DFT results

We ran HSE06 (relaxed in HSE06) on N on O's site in amorphous In-Ga-Zn oxide (In:Ga:Zn = 4:2:3) (at an O site originally bonded to Ga at 1.88 Å, Zn at 2.05 Å, Zn at 2.06 Å, In at 2.41 Å, Fermi level at the conduction band minimum, against ½N2 and ½O2) (remark: a learned potential made the glass; not checked against measurements, and a related check on crystals missed; one site in one model) and found that its formation energy (charge +1) is 5.54 eV, its formation energy (charge 0) is 4.70 eV and its formation energy (charge -1) is 3.25 eV.
When an isolated slab of 8 cation layers cleaved from bulk α-Al₂O₃ (corundum, R3̄c) along the (0001) plane (Miller indices based on a 4.8 × 4.8 × 13.0 Å unit cell, replacement of 3 O with 2 N, 1 such per 20 Å² cell on each surface) is calculated with r2SCAN+rVV10 (remark: not checked against measurements; it may have no barrier to the lower form; only metastable), the mean bond length in cation layer 7 (counted from the face with the higher vacuum level) is 1.893 Å and the mean bond length in cation layer 8 (counted from the face with the higher vacuum level) is 1.820 Å.
When Ru/Si-terminated CsCl-type RuSi(110) with one Ru atom replaced by Ge at a depth of 2.2 Å is calculated with BEEF-vdW on rescaled rev-vdW-DF2 geometries (remark: the same calculation in rev-vdW-DF2 missed its lab check on pure metals; metastable, as a structure with a displaced host atom lies lower), the substitution energy (Ge taken from solid Ge, Ru returned to solid Ru) is 3.27 eV and the segregation energy (from the like site 4.2 Å deep, negative if this site is favored) is -0.88 eV.
We ran ωB97X-D3(BJ) on gaseous SnFI3⁺ (doublet, cation of: fluorotriiodotin) and found that its largest I-Sn-I angle is 122 degrees.
When the aqueous cleavage of the Si-O bond of Si(OH)3-OAl(OH)2(H2O) (a cluster model of a silicate of Al) by HF with H3O⁺ (3 further explicit waters, etchant at 1 mol/L, its parts already together, associative path) is calculated with ωB97M-V/SMD//B3LYP-D4 (remark: this method missed its lab check; includes the metal's uptake of water; the metal may hold too few waters; forms with a further bridge, which can be much lower, were left out), the electronic energy of the product complex relative to the separated reactants is -121.7 kJ/mol.
We ran r2SCAN+rVV10 on rescaled rev-vdW-DF2 geometries on Ge in place of one Si atom 1.6 Å below the Ni/Si-terminated NiSi(010) surface (axes b < a < c) (remark: the same calculation in rev-vdW-DF2 missed its lab check on pure metals) and found that its substitution energy (Ge taken from solid Ge, Si returned to solid Si) is 0.58 eV and its segregation energy (from the like site 5.0 Å deep, negative if this site is favored) is 0.09 eV.
We ran PBE0-D3(BJ)//ωB97X-D3(BJ) on the gas-phase dissociative electron attachment e⁻ + AlMe(tBu) → Al(tBu) + CH3⁻ (remark: not checked against measurements) and found that its thermochemical threshold energy at 0 K is 2.06 eV.
We ran a collision-limit estimate on r2SCAN-D4//PBE0-D3(BJ) on the gas-phase reaction InMe2(CF3) → InMe2 + CF3 (remark: not checked against measurements) and found that its log10 of an upper bound on the high-pressure rate constant in s⁻¹ (200 °C) is -9.2, its log10 of an upper bound on the high-pressure rate constant in s⁻¹ (300 °C) is -4.5 and its log10 of an upper bound on the high-pressure rate constant in s⁻¹ (400 °C) is -1.1.
We ran HSE06 on r2SCAN+rVV10 geometries on ZrO₂:La,F (P21/c monoclinic) with 12.5% cation-site La and 6.25% anion-site F (σ = 0, single SQS configuration, Zr₂₈La₄O₆₀F₄) (remark: not checked against measurements) and found that its highest filled level relative to the polar Pca21 phase's (aligned at the anions) is -0.03 eV and its lowest empty level relative to the polar Pca21 phase's (aligned at the anions) is -0.02 eV.
We ran r2SCAN+rVV10 on the reaction [S]* + Hf(NMe2)4 → NMe2* + [S]Hf(NMe2)3* (Hf(NMe2)4 = tetrakis(dimethylamido)hafnium) at a full inhibitor layer of butanethiol (bound by BuSH → C4H9* + S* + ½ H2; 2.7 per nm²) on bare W(110) (1.48 nm² cell) (remark: not checked against measurements) and found that its reaction energy (from the separated reactants to the adsorbed products) is -0.02 eV.
We ran HSE06 on r2SCAN geometries on an O atom (bonded to 3 In and 1 Zn; 2.79 Å from the defect) at an O vacancy holding two H (charge 0; as two H on metals; the missing O was bonded to 3 In; nearest metals In at 2.0 Å, In at 2.1 Å, In at 2.3 Å, In at 2.8 Å and In at 3.3 Å) in amorphous In-Zn oxide (In:Zn = 5:1) (remark: such values missed their lab check; a learned potential made the glass; the sign means little, as η is near 1) and found that its quadrupole coupling C_Q of ¹⁷O is -1.95 MHz.
When a Ga atom (with a share of the trapped electrons; neighbours O at 1.90, 1.91 and 1.96 Å; nearest metal Zn at 2.43 Å; 1.75 Å from the defect) at an O vacancy holding one H (charge -1; as H on metal; the missing O was bonded to 2 Ga and 1 Zn; nearest metals Zn at 1.2 Å, Ga at 1.8 Å, Ga at 2.2 Å, Zn at 3.1 Å and Zn at 3.6 Å) in a-InGaZnO (In:Ga:Zn = 1:3:2) is calculated with LAK on r2SCAN geometries (remark: such values missed their lab check; a learned potential made the glass; metals trap two of the electrons, and in HSE06 such forms are almost never as stable as charge +1; includes a lasting rearrangement of the glass), the quadrupole coupling C_Q of ⁷¹Ga is -30.6 MHz and the field-gradient asymmetry η is 0.44.